According to MS-PBEl, NbTa$_2$Sc$_3$C$_6$ [C2/m, monoclinic] has a density of states within about 0.4 eV of the Fermi level of 0.152 states/eV per atom.

According to DFT (LDA), Pt$_3$Mg [Pm-3m, cubic] has a density of states within about 0.4 eV of the Fermi level of 0.746 states/eV per atom, a shear modulus (Hill average) of 100.2 GPa, a Young's modulus (Hill average) of 262.3 GPa, an elastic constant C11 of 318.1 GPa, an elastic constant C12 of 184.4 GPa and an elastic constant C44 of 131.4 GPa.

At the DFT (PBEsol) level, a neutral missing Sc atom (V$_\text{Sc}$) (14-fold site) in Ga$_3$Sc$_9$O$_2$ [P-3m1, trigonal] (28-atom supercell) shows a density of states within about 0.4 eV of the Fermi level of 0.834 states/eV per atom.

According to hybrid DFT (HSE06), a Be dopant on an Ir site (Be$_\text{Ir}$) in rutile iridium dioxide (1 out of 8) has a density of states within about 0.4 eV of the Fermi level of 0.313 states/eV per atom.